{"compound": "low-density amorphous InGaZnO4 (5.24 g/cm³) with one O atom replaced by N", "system": "on a host O site, original nearest neighbours Zn (1.86 Å), Zn (1.89 Å) and In (2.05 Å)", "method": "r2SCAN", "remark": "a learned potential made the glass; not checked against measurements, and a related check on crystals missed; one site in one model", "reaction energy of filling the O vacancy (negative if favourable) (from ½N2, charge 0 when empty and -1 when filled, Fermi level at the conduction band minimum) [eV]": 0.42, "reaction energy of filling the O vacancy (negative if favourable) (from ½N2, charge +2 when empty and -1 when filled, Fermi level at the conduction band minimum) [eV]": 0.42}